Calculated properties

α-cristobalite SiO2(101) with 4.9 single silanols per nm², reaction OH* + AcOH → OAc* + H2O (surface group's replacement), 1.63 nm² cell; r2SCAN+rVV10 (remark: not checked against measurements); adsorption energy before reaction (negative if bound): -0.98 eV; reaction energy (from the separated reactants to the separated products): -0.01 eV; reaction energy (from the separated reactants to the adsorbed products, before desorption): -0.51 eV; desorption energy of the gaseous product: 0.50 eV
H-terminated Ge(111) (one H per surface Ge atom), etch step (*Ge)3GeH + I(g) → (*Ge)3Ge• + HI(g) (I• taking H), 1.25 nm² cell; RPBE//r2SCAN+rVV10 (remark: not checked against measurements; without the halogen atom's spin-orbit coupling); adsorption energy before reaction (negative if bound): -0.45 eV; reaction energy (from the separated reactants to the separated products): -0.36 eV